Calculated properties

cubic Al$_{2}$NY$_{6}$(111) surface in Fm$\bar{3}$m, 5.5 Å thick by HSE -> calculated bandgap 0.0 eV
tetragonal Ag$_{3}$CuLa$_{4}$(110) surface in P4/mmm, 5.2 Å thick by HSE03 -> calculated bandgap 0.0 eV
orthorhombic HRhS$_{2}$ in Pmn2$_{1}$ by evGW0@r²SCAN -> calculated bandgap 1.3 eV
rhombohedral Nb$_{2}$Ni$_{6}$Ta$_{5}$(10$\bar{1}$1) surface in R$\bar{3}$m, 8.3 Å thick by HISS -> calculated bandgap 0.0 eV
orthorhombic GePbSi$_{3}$ in Imm2 by HSE -> calculated bandgap 0.4 eV
orthorhombic AlAs$_{3}$In$_{2}$ in C222$_{1}$ by HISS -> calculated bandgap 1.6 eV
orthorhombic AlTa$_{3}$(001) surface in Cmcm, 9.3 Å thick by optB88-vdW -> calculated bandgap 0.0 eV; vs lab value: bulk AlTa3 (phase not stated): band gap = 0 eV (metallic, no gap)
MnIrCl6 in C2, sheet, 2 layers by PBEsol+DMFT -> calculated bandgap 0.0 eV